Simulation summary

When NaAg2Cd4 (No. 139) is calculated with r2SCAN, the free-carrier plasma frequency is 6.16 eV, the root mean square (RMS) electron velocity on the Fermi surface is 9.54 ×10⁵ m/s, the figure of merit ρ_0λ is 13.4 ×10⁻¹⁶ Ω m², the smallest intraband plasma frequency is 5.39 eV, the plasma frequency along the direction where it is highest is 6.51 eV and the product of bulk resistivity and mean free path (ρ_0λ) along the optimal axis is 12.0 ×10⁻¹⁶ Ω m².

We ran r2SCAN on La6RuGa2 (No. 189) and found that its free-carrier plasma frequency is 2.30 eV, its root mean square (RMS) electron velocity on the Fermi surface is 2.45 ×10⁵ m/s, its figure of merit ρ_0λ is 25.0 ×10⁻¹⁶ Ω m², its smallest intraband plasma frequency is 2.24 eV, its plasma frequency along the direction where it is highest is 2.42 eV and its product of bulk resistivity and mean free path (ρ_0λ) along the optimal axis is 23.0 ×10⁻¹⁶ Ω m².

We ran r2SCAN on Ti4TaZn3 (No. 123) and found that its free-carrier plasma frequency is 2.37 eV, its root mean square (RMS) electron velocity on the Fermi surface is 2.38 ×10⁵ m/s, its figure of merit ρ_0λ is 22.7 ×10⁻¹⁶ Ω m², its smallest intraband plasma frequency is 1.62 eV, its plasma frequency along the direction where it is highest is 2.67 eV and its product of bulk resistivity and mean free path (ρ_0λ) along the optimal axis is 18.7 ×10⁻¹⁶ Ω m².

We ran r2SCAN on PuRu2SiC (No. 63) and found that its free-carrier plasma frequency is 2.14 eV, its root mean square (RMS) electron velocity on the Fermi surface is 1.85 ×10⁵ m/s, its figure of merit ρ_0λ is 22.5 ×10⁻¹⁶ Ω m², its smallest intraband plasma frequency is 1.94 eV, its plasma frequency along the direction where it is highest is 2.26 eV and its product of bulk resistivity and mean free path (ρ_0λ) along the optimal axis is 20.3 ×10⁻¹⁶ Ω m².

We ran r2SCAN on Ca2Pd4InAs3 (No. 115) and found that its free-carrier plasma frequency is 4.14 eV, its root mean square (RMS) electron velocity on the Fermi surface is 5.14 ×10⁵ m/s, its figure of merit ρ_0λ is 15.2 ×10⁻¹⁶ Ω m², its smallest intraband plasma frequency is 3.74 eV, its plasma frequency along the direction where it is highest is 4.32 eV and its product of bulk resistivity and mean free path (ρ_0λ) along the optimal axis is 13.4 ×10⁻¹⁶ Ω m².

When La2PdCu3Sb4 (No. 115) is calculated with r2SCAN, the free-carrier plasma frequency is 4.26 eV, the root mean square (RMS) electron velocity on the Fermi surface is 8.56 ×10⁵ m/s, the figure of merit ρ_0λ is 26.3 ×10⁻¹⁶ Ω m², the smallest intraband plasma frequency is 1.62 eV, the plasma frequency along the direction where it is highest is 5.09 eV and the product of bulk resistivity and mean free path (ρ_0λ) along the optimal axis is 19.2 ×10⁻¹⁶ Ω m².

When P2Te (No. 12) is calculated with r2SCAN+rVV10, the free-carrier plasma frequency is 4.02 eV, the root mean square (RMS) electron velocity on the Fermi surface is 6.98 ×10⁵ m/s, the figure of merit ρ_0λ is 23.8 ×10⁻¹⁶ Ω m², the smallest intraband plasma frequency is 1.95 eV, the plasma frequency along the direction where it is highest is 5.91 eV and the product of bulk resistivity and mean free path (ρ_0λ) along the optimal axis is 12.9 ×10⁻¹⁶ Ω m².

We ran r2SCAN on ordered RhGa0.5Al0.5 (No. 225) and found that its free-carrier plasma frequency is 5.05 eV, its root mean square (RMS) electron velocity on the Fermi surface is 7.25 ×10⁵ m/s and its figure of merit ρ_0λ is 16.3 ×10⁻¹⁶ Ω m².